Computed values

## amorphous phase of In-Ga-Zn-O with 4:1:1 cation stoichiometry, O vacancy holding one H (charge 0; as H on metal; the missing O was bonded to 3 In; nearest metals In at 1.9 Å, In at 2.3 Å, In at 2.8 Å, In at 3.1 Å and Ga at 3.1 Å)
HSE06 on r2SCAN geometries results
remark: not checked against measurements; a learned potential made the glass; the structure isn't a minimum in HSE06; this form is never the stable one in HSE06
standard deviation of the complete electron paramagnetic resonance line shape from hyperfine coupling to indium, gallium and hydrogen nuclei: 231.7 mT
root-mean-square width of the entire electron spin resonance spectrum arising from indium, gallium and hydrogen hyperfine interactions (neglecting the nucleus that broadens it most): 44.2 mT
spin participation ratio (as a fraction of a cell of about 170 atoms): 0.043

## gaseous Ir(hfac)(C2H4)2, name: bis(ethylene)(hexafluoroacetylacetonato)iridium
binary-encounter-Bethe (BEB) theory on G0W0 levels//ωB97X-D3(BJ) results
remark: not checked against measurements
total electron-impact ionization cross section Q_ion(50 eV): 32.6 Å²
total electron-impact ionization cross section Q_ion(70 eV): 35.9 Å²
total electron-impact ionization cross section Q_ion(100 eV): 36.4 Å²
total electron-impact ionization cross section Q_ion(200 eV): 30.8 Å²
total electron-impact ionization cross section Q_ion(500 eV): 19.1 Å²
total electron-impact ionization cross section Q_ion(1000 eV): 11.9 Å²

## alpha-cristobalite SiO₂ (101) surface carrying 4.9 × 10¹⁴ single silanols/cm², band of the antisymmetric N-C stretch of CH3 bonded to N (2 modes per cell) at the reacting site after the step Al-O-H* + Hf(NMe2)4 → Al-O-Hf(NMe2)3* + HNMe2 (earlier: AlMe3 monomer binds at O-H and loses Me as CH4, then H2O replaces the grafted group's Me with OH, releasing CH4 (twice)), in-plane cell area of 1.6 nm²
r2SCAN+rVV10 results
remark: such values missed their lab check in r2SCAN+rVV10; the product may have lower forms
harmonic band position averaged over modes with intensities as weights: 1164 1/cm
harmonic freq. (deuterated, H → D): 1159 1/cm

## zinc blende CdS (F4̄3m), Pd_Cd
HSE06 results
remark: less sure for a partly filled d or f shell
ε(0/-1) − E_v: 1.53 eV
E_c − ε(0/-1): 0.57 eV

## fluorinated monoclinic HfO2(001), with 7.6 bridging F per nm², then modified (added HF: 0.9 per nm²), recoil ejection of HfF from the surface, HfF kicked collectively along the outward normal, 4 Hf–O + 2 Hf–F bonds to the surface, Hf depth 1.74 Å below the top atom, cell area 1.06 nm², 0 K
PBEsol on r2SCAN geometries results
remark: not checked against measurements
frozen-geometry removal energy E_rem of neutral HfF: 20.27 eV

## zircon-type HfSiO₄, nearest-neighbor B_Si–F_O pair, charge +1, spin 1/2, about Cs symmetry, nucleus: O with 1 B at 1.43 Å and 2 Hf at 2.38 to 2.50 Å, with the most spin
r2SCAN on HSE06 geometries results
remark: in a test radical the isotropic part was over 25% off the all-electron value
¹⁷O A_iso: -80.8 MHz
uniaxial hyperfine constant b of the oxygen-17 nucleus (A∥ = a + 2b): -98.9 MHz

## wurtzite AlN (P63mc), vacancy of Al next to a vacancy of N, net spin 1 μB at charge -1 and 0 μB at charge -2
DD-r2SCAN results
ε(-1/-2) − E_v: 3.14 eV
E_c − ε(-1/-2): 3.51 eV

## a shorted capacitor of wurtzite Al0.67Sc0.33N (0001) between Pt(111) electrodes, 8 cation planes thick, ordered alloy with zigzag chains of the rarer cation, fcc Pt strained to fit the film, abrupt single-domain model, with Al in place of the metal of the electrode's first plane at its top interface, polarized away from the top interface
PBEsol on r2SCAN+rVV10 geometries results
remark: not checked against measurements; an electrode reconstructed
shift of the top interface's electron barrier from the unmodified interface's: 0.25 eV

## MgO (Fm-3m), Pd on Mg's site, charge 0, spin 1, about Oh symmetry, nucleus: Mg with 6 O at 2.10 to 2.11 Å, 2.98 Å from the atom with the most spin, mean of 12 alike
r2SCAN on HSE06 geometries results
C_Q(²⁵Mg): 1.40 MHz
Voronoi spin population of the atom: -0.003 electrons

## H diffusion along the Σ7 (0001) twist grain boundary in hcp Ru
RPBE results
remark: the same calculation in r2SCAN missed its lab check
substitutional hydrogen energy relative to the most stable hydrogen state there: 1.54 eV
relative energy of interstitial H, referenced to the most stable H state there: 0.00 eV

## B at the coincidence interface of Cu(111) with Ta-terminated WC-type TaN(0001), one solute atom per 0.66 nm², matched at 4:3 surface cells, rotated by 30°, TaN strained by -0.6% and -0.6%
r2SCAN results
remark: not checked against measurements; an idealized interface, with no sites tried inside the TaN; the host has moments that may be an artifact; the conductor would break within itself first
E_seg^FS, interstitial solute from bulk Cu to the Cu fracture surface (negative = bound): -0.36 eV

## gaseous Te(SiH3)2, name: bis(silyl)tellurium
binary-encounter-Bethe (BEB) theory on G0W0 levels//ωB97X-D3(BJ) results
remark: not checked against measurements
k_iz (Maxwellian, T_e = 2 eV): 8.5e-16 m³/s
k_iz (Maxwellian, T_e = 3 eV): 5.7e-15 m³/s
k_iz (Maxwellian, T_e = 5 eV): 3.1e-14 m³/s
k_iz (Maxwellian, T_e = 10 eV): 1.3e-13 m³/s

## Si vacancy with added 3 H near the interface of pseudomorphic Si0.75Ge0.25 on Si(001), 3.4 Å deep in Si₀.₇₅Ge₀.₂₅, measured from interface 1
HISS results
remark: one site in one model; the same calculation in HSE06 missed its lab check
thermodynamic charge transition level ε(+1/0) referenced to the Si₀.₇₅Ge₀.₂₅ valence band maximum: 0.11 eV
thermodynamic charge transition level ε(0/-1) referenced to the Si₀.₇₅Ge₀.₂₅ valence band maximum: 0.95 eV

## gaseous SnF4(SMe2), name: (dimethyl sulfide)tetrafluorotin
G0W0@ωB97X-D3(BJ)//ωB97X-D3(BJ) results
remark: not checked against measurements
E_B of occupied level 2 (numbered from the HOMO, degenerate levels grouped): 13.1 eV
E_B of occupied level 3 (numbered from the HOMO, degenerate levels grouped): 14.0 eV
E_B of occupied level 4 (numbered from the HOMO, degenerate levels grouped): 14.4 eV
E_B of occupied level 5 (numbered from the HOMO, degenerate levels grouped): 14.5 eV
E_B of occupied level 6 (numbered from the HOMO, degenerate levels grouped): 14.6 eV
E_B of occupied level 7 (numbered from the HOMO, degenerate levels grouped): 15.4 eV

## a-InGaZnO₄ with 6.9 OH/nm², etch step *In + *OH + HCl(g) + H2O(g) → *In-Cl + H2O(g) + H2O(g) (HCl turning OH into H2O, with H2O as the proton's relay, with its Cl going to In), surface area of 1.16 nm² per cell
r2SCAN+rVV10 results
remark: not checked against measurements; a higher saddle may lie on the way; no saddle was found; one patch of a glass that a learned potential made; the barrier from the intact adsorbed state is unknown; the surface is metastable, as it has a lower form
overall activation energy with desorption included, taken as the largest climb from any state to a later one: 1.12 eV

## Pca2₁ HfO₂ with Al on 12.5% and W on 6.25% of the cation sites, zero stress, one Hf₂₆Al₄W₂O₆₄ SQS supercell, coherent switching path through the t-phase
LDA results
remark: not checked against measurements; the tetragonal structure is distorted
ΔE between final and initial polarization states, E_final − E_initial, with dopants kept on their original sites: -15.1 meV per formula unit
½ΔP on switching, c-axis component: 48.5 μC cm⁻²

## scission of surface-bound Hf(NH₃)F₃ into surface-bound HfF₃ and NH₃ on the Hf/N termination of HfN(100)
harmonic transition-state theory on r2SCAN+rVV10//rev-vdW-DF2 results
remark: the same calculation in rev-vdW-DF2 missed its lab check on barriers
log10 of the forward rate constant in s⁻¹ at 200 °C: 5.9
log10 of the forward rate constant in s⁻¹ at 300 °C: 7.2
log10 of the forward rate constant in s⁻¹ at 400 °C: 8.1
log10(k_rev/s⁻¹) at 300 °C, per site at unit coverages: 5.4

## Si vacancy near the interface of nitrided SiO2 on Si(110), depth 2.7 Å in Si (interface 1), site coordinated by 4 Si
HSE06 results
remark: one site in one model; its rebonding leaves an atom further out short of a bond; this method missed its lab check
A_iso(29Si) of the atom with the highest spin population, q = +1: -261.7 MHz

## amorphous Ga-Zn oxide (Ga:Zn = 2:1), O atom (bonded to 1 Ga and 2 Zn; 3.58 Å from the defect) at interstitial H (charge +1; as a hydroxyl; nearest metals Ga at 2.4 Å, Zn at 2.4 Å, Ga at 2.6 Å, Ga at 3.1 Å and Ga at 3.3 Å)
HSE06 on r2SCAN geometries results
remark: such values missed their lab check; a learned potential made the glass
¹⁷O quadrupolar coupling constant C_Q: 5.52 MHz

## Sc at the Σ13 (510)[001] symmetric tilt grain boundary in bcc Mo, substituting for Mo, 3.95 solute atoms per nm²
r2SCAN results
nearest-neighbor Sc-Mo distance (shortest): 3.04 Å
shortest Sc-Sc contact: 3.15 Å
net Bader charge of the Sc solute atom: 1.45 e
solute-induced expansion normal to the boundary (relative to the clean boundary): 0.22 Å

## α-Al₂O₃, nearest-neighbor Ca_Al–Cl_O pair, charge +2, spin 1, about C1 symmetry, nucleus: Cl with 3 Al at 2.14 to 2.25 Å and 1 Ca at 2.50 Å, part of the defect, 6.03 Å from the atom with the most spin
DD-PBE0 on HSE06 geometries results
³⁵Cl nuclear quadrupole coupling constant e²qQ/h: -13.5 MHz
Voronoi spin population of the atom: 0.006 electrons

## the gas-phase insertion RhCl(CO)2 + SiHCl → Rh(SiHCl2)(CO)2
ωB97X-D3(BJ) results
length of the reacting Rh–Cl bond in the first reactant: 2.24 Å
Rh-Cl Mayer BO (reacting bond, reactant 1): 0.84
atomic charge of Rh in the first reactant from Hirshfeld population analysis: 0.27 e

## bare Rh(111), C atom (bonded to H and 2 C, and to Rh of the surface; one of 3 alike) of intact adsorbed Ru(EtCp)2, coverage 1.01 per nm²
PBEsol ΔSCF on r2SCAN+rVV10 geometries results
remark: not checked against measurements; partly dissociated, with a bond stretched by over 18%
core-level C 1s binding-energy shift (relative to C bonded to H, 2 C and Ru in gaseous Ru(EtCp)2, a mean over 3 such atoms, after adding the adsorbate-free surface's work function): -0.39 eV

## borosilicate glass with four B to 15 Si (modelled as Si30B8O72), reaction B-O + HCl → B-Cl + H-O of one molecule with one B-O bond, at one 1.37 Å bond picked as typical, with the attacked B bonded to 3 O, and the leaving O to 1 B and 1 Si at an angle of 131° to the bond
r2SCAN on r2SCAN+rVV10 geometries results
remark: barely checked against measurements; the glass is a bond-switching model; probably about 0.2 eV too low, to judge by coupled cluster on molecules; the highest of 2 saddles
transition state energy E_TS (referenced to the free gas and pristine glass): 1.10 eV
activation energy relative to the molecule's lowest-energy state next to the bond: 1.04 eV